{"formula": "ScZn₂KSe₄", "sg": "No. 164", "xc": "hybrid DFT (HSE06)", "computed band gap E_g [eV]": 2.4}
{"formula": "ordered Ru₂Ge₀.₅Si₂.₅", "sg": "No. 29", "xc": "hybrid DFT (HSE06)", "computed band gap E_g [eV]": 1.1}
{"formula": "CaPbB₂O₆", "sg": "No. 148", "xc": "DFT (r2SCAN)", "computed band gap E_g [eV]": 2.6}
{"formula": "ordered Sn₁.₂₅Ge₀.₇₅O₃", "sg": "No. 148", "xc": "evGW0", "computed band gap E_g [eV]": 4.4}
{"formula": "SiSe2", "sg": "P42/nmc", "xc": "HSE06+D3", "computed band gap E_g [eV]": 1.8, "observed": "SiSe2 (phase not stated): band gap 2.4 eV"}
{"formula": "AgLi₂I₃", "sg": "No. 36", "xc": "hybrid DFT (HSE06)", "computed band gap E_g [eV]": 4.2}
{"formula": "LiAs₃O₈", "sg": "No. 15", "case": "start: r²SCAN", "xc": "GW (G0W0@r2SCAN)", "computed band gap E_g [eV]": 3.9}
{"formula": "BiCa₂I", "sg": "No. 15", "xc": "hybrid DFT (HSE06)", "computed band gap E_g [eV]": 1.6}
{"formula": "Au₃Co₂Ti₃", "sg": "No. 123", "xc": "DFT (r2SCAN)", "computed band gap E_g [eV]": 0.0}
{"formula": "Sn₅MgBiLi₅O₁₆", "sg": "No. 20", "xc": "hybrid DFT (HSE06)", "computed band gap E_g [eV]": 3.2}
{"formula": "zinc-blende aluminium phosphide", "sg": "No. 216", "xc": "GW (G0W0@r2SCAN)", "computed band gap E_g [eV]": 2.6, "observed": "band gap 2.43 eV (zincblende, 300 K, indirect)"}
{"formula": "WNaS₄", "sg": "No. 3", "xc": "hybrid DFT (HSE06)", "computed band gap E_g [eV]": 2.2}
{"formula": "RbScF4", "sg": "Cmcm", "xc": "hybrid DFT (HSE06)", "computed band gap E_g [eV]": 8.7}
{"formula": "MgAg₂SiSe₃S", "sg": "No. 8", "xc": "an optimally tuned hybrid with spin-orbit coupling", "computed band gap E_g [eV]": 2.5}
{"formula": "Li12Mg3Hf2Zr7N18", "sg": "C2/m", "xc": "hybrid DFT (HSE06)", "computed band gap E_g [eV]": 2.4}
{"formula": "Al₃YTe₆", "sg": "No. 10", "xc": "G0W0 with spin-orbit coupling", "computed band gap E_g [eV]": 1.9}
{"formula": "L12 Mn3Ge", "sg": "Pm-3m", "xc": "DFT (r2SCAN)", "computed band gap E_g [eV]": 0.0, "observed": "Mn3Ge (phase not stated): band gap 0 eV (a metal, no gap)"}
{"formula": "XeF₈Te", "sg": "No. 148", "xc": "evGW0", "computed band gap E_g [eV]": 8.3}
{"formula": "BaSi₄O₉", "sg": "No. 40", "xc": "DFT (r2SCAN)", "computed band gap E_g [eV]": 5.6}
{"formula": "minrecordite (CaZnC₂O₆)", "xc": "hybrid DFT (HSE06)", "computed band gap E_g [eV]": 6.2}
{"formula": "Cu3Mg8SbO12", "sg": "P-31m", "xc": "HSEsol", "computed band gap E_g [eV]": 2.8}
{"formula": "Ti₆HfS₁₄", "sg": "No. 148", "xc": "HSE06+D3", "computed band gap E_g [eV]": 0.6}
{"formula": "double perovskite MgPb₂TeO₆", "sg": "No. 148", "xc": "hybrid DFT (HSE06)", "computed band gap E_g [eV]": 4.1}
{"formula": "In₂ScTl₃Se₆", "sg": "No. 164", "xc": "hybrid DFT (HSE06)", "computed band gap E_g [eV]": 0.8}